First-principles data

Crystal	System	Functional	Remark	Result
amorphous Ga-Zn-O with Ga:Zn = 2:1	O atom (bonded to 2 Ga and 1 Zn; 2.05 Å from the defect) at an O vacancy (charge +2; the missing O was bonded to 2 Ga and 1 Zn; nearest metals Ga at 1.8 Å, Zn at 2.3 Å, Ga at 2.4 Å, Ga at 3.1 Å and Ga at 3.1 Å)	HSE06 on r2SCAN geometries	such values missed their lab check; a learned potential made the glass	¹⁷O quadrupolar coupling constant C_Q 5.71 MHz
a-In–Ga–Zn–O with cation ratio In:Ga:Zn = 1:4:1	O atom (bonded to 1 In and 2 Ga at 1.99 to 2.11 Å), non-defective cell, melt-quench realization 8	r2SCAN with semicore states	such values missed their lab check; a learned potential made the glass	¹⁷O quadrupolar coupling constant C_Q 3.40 MHz
amorphous In-Ga-O with In:Ga = 2:1	O atom (bonded to 3 In; 2.76 Å from the defect) at interstitial H (charge -1; as a hydroxyl; nearest metals Ga at 2.5 Å, In at 2.7 Å, In at 2.8 Å, In at 3.0 Å and In at 3.1 Å)	HSE06 on r2SCAN geometries	such values missed their lab check; a learned potential made the glass; it may ionize in a larger cell; metals trap two of the electrons, and in HSE06 such forms are almost never as stable as charge +1; includes a lasting rearrangement of the glass	¹⁷O quadrupolar coupling constant C_Q 6.82 MHz
amorphous Ga-Zn-O with Ga:Zn = 5:1	O atom (bonded to 3 Ga at 1.83 to 1.89 Å) (the higher in coupling of 2 such), non-defective cell, melt-quench realization 8	LAK on r2SCAN geometries	such values missed their lab check; a learned potential made the glass	¹⁷O quadrupolar coupling constant C_Q 6.15 MHz
amorphous In-Ga-Zn oxide (In:Ga:Zn = 4:1:1)	O atom (bonded to 4 In; 2.82 Å from the defect) at an O vacancy holding one H (charge +1; as H on metal; the missing O was bonded to 2 In and 1 Ga; nearest metals Ga at 1.7 Å, In at 2.4 Å, In at 2.6 Å, In at 3.3 Å and In at 3.6 Å)	HSE06 on r2SCAN geometries	such values missed their lab check; a learned potential made the glass	¹⁷O quadrupolar coupling constant C_Q -2.46 MHz
a-In–Ga–Zn–O with cation ratio In:Ga:Zn = 3:1:1	O atom (bonded to 3 In; 3.25 Å from the defect) at interstitial H (charge -1; as a hydroxyl; nearest metals Ga at 2.5 Å, In at 2.7 Å, Ga at 2.7 Å, In at 2.9 Å and Ga at 3.1 Å)	HSE06 on r2SCAN geometries	such values missed their lab check; a learned potential made the glass; it may ionize in a larger cell; metals trap two of the electrons, and in HSE06 such forms are almost never as stable as charge +1; includes a lasting rearrangement of the glass	¹⁷O quadrupolar coupling constant C_Q 4.42 MHz
amorphous Ga-Zn-O with Ga:Zn = 1:1	O atom (bonded to 1 Ga and 2 Zn; 2.72 Å from the defect) at interstitial H (charge +1; as a hydroxyl; nearest metals Zn at 2.5 Å, Ga at 2.5 Å, Ga at 2.5 Å, Ga at 2.6 Å and Zn at 2.8 Å)	HSE06 on r2SCAN geometries	such values missed their lab check; a learned potential made the glass; includes a lasting rearrangement of the glass	¹⁷O quadrupolar coupling constant C_Q 3.93 MHz
a-In–Ga–Zn–O with cation ratio In:Ga:Zn = 1:3:2	O atom (bonded to 2 In, 1 Ga and 1 Zn; 3.42 Å from the defect) at an O vacancy with one H 3.8 Å away (charge -1; as H on metal; the missing O was bonded to 3 Ga; the metals nearest to the vacant site are Ga at 1.4 Å, In at 2.1 Å, Zn at 2.4 Å, Ga at 3.3 Å and Ga at 3.4 Å)	LAK on r2SCAN geometries	such values missed their lab check; a learned potential made the glass; metals trap two of the electrons, and in HSE06 such forms are almost never as stable as charge +1	¹⁷O quadrupolar coupling constant C_Q -1.94 MHz
amorphous In-Ga-O with In:Ga = 3:1	O atom (bonded to 4 In; 2.87 Å from the defect) at interstitial H (charge +1; as a hydroxyl; nearest metals In at 2.7 Å, In at 2.7 Å, In at 2.8 Å, In at 2.9 Å and In at 3.0 Å)	LAK on r2SCAN geometries	such values missed their lab check; a learned potential made the glass; includes a lasting rearrangement of the glass	¹⁷O quadrupolar coupling constant C_Q -2.93 MHz
amorphous In-Zn-O with In:Zn = 5:1	O atom (bonded to 4 In and 1 Zn; 3.44 Å from the defect) at an O vacancy holding one H (charge +1; as H on metal; the missing O was bonded to 2 In and 1 Zn; nearest metals Zn at 1.9 Å, In at 2.2 Å, In at 2.5 Å, Zn at 3.2 Å and In at 3.2 Å)	LAK on r2SCAN geometries	such values missed their lab check; a learned potential made the glass	¹⁷O quadrupolar coupling constant C_Q -2.30 MHz
amorphous InGaZnO4 of low density (5.53 g/cm³)	O atom (bonded to 1 In and 2 Ga; 3.09 Å from the defect) (the lower in coupling of 2 such) at an O vacancy with one H 2.7 Å away (charge -1; as H on metal; the missing O was bonded to 1 Ga and 2 Zn; the metals nearest to the vacant site are Ga at 1.4 Å, Zn at 1.8 Å, Ga at 2.9 Å, Zn at 3.4 Å and Ga at 3.7 Å)	LAK on r2SCAN geometries	such values missed their lab check; a learned potential made the glass; metals trap two of the electrons, and in HSE06 such forms are almost never as stable as charge +1	¹⁷O quadrupolar coupling constant C_Q 4.78 MHz
amorphous In-Zn-O with In:Zn = 1:3	O atom (bonded to 1 In and 3 Zn; 3.14 Å from the defect) at interstitial H (charge -1; as a hydroxyl; nearest metals Zn at 2.5 Å, Zn at 2.6 Å, Zn at 2.7 Å, Zn at 2.7 Å and Zn at 2.8 Å)	HSE06 on r2SCAN geometries	such values missed their lab check; a learned potential made the glass; it may ionize in a larger cell; metals trap two of the electrons, and in HSE06 such forms are almost never as stable as charge +1; includes a lasting rearrangement of the glass	¹⁷O quadrupolar coupling constant C_Q 2.39 MHz
amorphous Ga-Zn-O with Ga:Zn = 1:5	O atom (bonded to 4 Zn; to 5 Zn without the defect; 3.02 Å from the defect) at interstitial H (charge -1; as a hydroxyl; nearest metals Zn at 2.3 Å, Zn at 2.3 Å, Zn at 2.4 Å, Zn at 2.6 Å and Zn at 2.9 Å)	HSE06 on r2SCAN geometries	such values missed their lab check; a learned potential made the glass; it may ionize in a larger cell; metals trap two of the electrons, and in HSE06 such forms are almost never as stable as charge +1; includes a lasting rearrangement of the glass	¹⁷O quadrupolar coupling constant C_Q 1.64 MHz
amorphous In-Zn-O with In:Zn = 1:2	O atom (bonded to 2 In and 2 Zn at 1.98 to 2.22 Å), non-defective cell, melt-quench realization 6	LAK on r2SCAN geometries	such values missed their lab check; a learned potential made the glass; the sign means little, as η is near 1	¹⁷O quadrupolar coupling constant C_Q -2.31 MHz
amorphous In-Ga-O with In:Ga = 1:2	O atom (bonded to 3 Ga; 3.56 Å from the defect) at interstitial H (charge -1; as H on metal; nearest metals Ga at 1.5 Å, Ga at 2.8 Å, Ga at 3.0 Å, Ga at 3.3 Å and In at 3.4 Å)	HSE06 on r2SCAN geometries	such values missed their lab check; a learned potential made the glass; usually not the lowest form at this charge	¹⁷O quadrupolar coupling constant C_Q 6.14 MHz
a-In–Ga–Zn–O with cation ratio In:Ga:Zn = 3:2:1	O atom (neighbours Ga at 1.86 Å (which has 4 O), Ga at 1.98 Å (5 O), In at 2.18 Å (6 O), In at 2.26 Å (5 O); 3.97 Å from the defect) at an O vacancy (charge 0; the missing O was bonded to 2 In and 1 Ga; nearest metals In at 1.7 Å, In at 1.9 Å, Ga at 2.6 Å, Ga at 3.1 Å and Ga at 3.4 Å)	r²SCAN	such values missed their lab check; a learned potential made the glass	¹⁷O quadrupolar coupling constant C_Q -2.05 MHz; asymmetry parameter of the nuclear quadrupole interaction 0.58
amorphous Ga-Zn-O with Ga:Zn = 1:2	O atom (bonded to 1 Ga and 3 Zn; 3.79 Å from the defect) at an O vacancy (charge +2; the missing O was bonded to 2 Ga and 2 Zn; nearest metals Zn at 2.1 Å, Ga at 2.5 Å, Ga at 2.6 Å, Ga at 2.6 Å and Zn at 2.7 Å)	LAK on r2SCAN geometries	such values missed their lab check; a learned potential made the glass	¹⁷O quadrupolar coupling constant C_Q -1.80 MHz
amorphous In-Ga-O with In:Ga = 1:5	O atom (bonded to 1 In and 2 Ga at 1.85 to 2.11 Å), non-defective cell, melt-quench realization 5	r2SCAN with semicore states	such values missed their lab check; a learned potential made the glass	¹⁷O quadrupolar coupling constant C_Q 4.88 MHz
a-In–Ga–Zn–O with cation ratio In:Ga:Zn = 2:1:2	O atom (bonded to 1 In and 3 Zn; 3.11 Å from the defect) at an O vacancy holding one H (charge -1; as H on metal; the missing O was bonded to 2 In and 2 Zn; nearest metals In at 2.0 Å, Zn at 2.0 Å, In at 2.1 Å, Zn at 2.3 Å and Ga at 3.4 Å)	r²SCAN	such values missed their lab check; a learned potential made the glass; it may ionize in a larger cell; metals trap two of the electrons, and in HSE06 such forms are almost never as stable as charge +1	¹⁷O quadrupolar coupling constant C_Q -2.94 MHz; asymmetry parameter of the nuclear quadrupole interaction 0.70
a-In–Ga–Zn–O with cation ratio In:Ga:Zn = 4:2:3	O atom (bonded to 3 In and 1 Zn; to 3 In without the defect; 3.87 Å from the defect) at interstitial H (charge -1; as H on metal; nearest metals Zn at 1.6 Å, In at 2.0 Å, Zn at 2.7 Å, Zn at 2.8 Å and Zn at 3.1 Å)	LAK on r2SCAN geometries	such values missed their lab check; a learned potential made the glass; usually not the lowest form at this charge; includes a lasting rearrangement of the glass	¹⁷O quadrupolar coupling constant C_Q 3.66 MHz
In2O3 (amorphous)	O atom (bonded to 4 In; 3.42 Å from the defect) at an O vacancy with one H 3.8 Å away (charge -1; as H on metal; the missing O was bonded to 3 In; the metals nearest to the vacant site are In at 1.8 Å, In at 1.9 Å, In at 2.2 Å, In at 3.5 Å and In at 3.5 Å)	HSE06 on r2SCAN geometries	such values missed their lab check; a learned potential made the glass; it may ionize in a larger cell; metals trap two of the electrons, and in HSE06 such forms are almost never as stable as charge +1	¹⁷O quadrupolar coupling constant C_Q 1.54 MHz
amorphous In-Zn-O with In:Zn = 1:1	O atom (bonded to 2 In and 2 Zn; 2.76 Å from the defect) at an O vacancy with one H 3.6 Å away (charge -1; as H on metal; the missing O was bonded to 1 In and 3 Zn; the metals nearest to the vacant site are In at 2.0 Å, Zn at 2.1 Å, In at 2.4 Å, In at 2.6 Å and Zn at 3.1 Å)	HSE06 on r2SCAN geometries	such values missed their lab check; a learned potential made the glass; it may ionize in a larger cell; metals trap two of the electrons, and in HSE06 such forms are almost never as stable as charge +1	¹⁷O quadrupolar coupling constant C_Q 3.27 MHz
a-In–Ga–Zn–O with cation ratio In:Ga:Zn = 2:3:1	O atom (bonded to 2 Ga; to 2 Ga and 1 Zn without the defect; 3.49 Å from the defect) at interstitial H (charge -1; as H on metal; nearest metals Ga at 1.7 Å, Zn at 1.7 Å, Ga at 2.5 Å, In at 3.5 Å and In at 3.6 Å)	r²SCAN	such values missed their lab check; a learned potential made the glass; usually not the lowest form at this charge; includes a lasting rearrangement of the glass	¹⁷O quadrupolar coupling constant C_Q -6.23 MHz; asymmetry parameter of the nuclear quadrupole interaction 0.63
a-In–Ga–Zn–O with cation ratio In:Ga:Zn = 2:1:3	O atom (bonded to 2 In and 1 Ga; 3.82 Å from the defect) at interstitial H (charge +1; as a hydroxyl; nearest metals Zn at 2.4 Å, In at 2.7 Å, In at 2.7 Å, Zn at 2.9 Å and Zn at 3.0 Å)	r²SCAN	such values missed their lab check; a learned potential made the glass	¹⁷O quadrupolar coupling constant C_Q 4.81 MHz; asymmetry parameter of the nuclear quadrupole interaction 0.18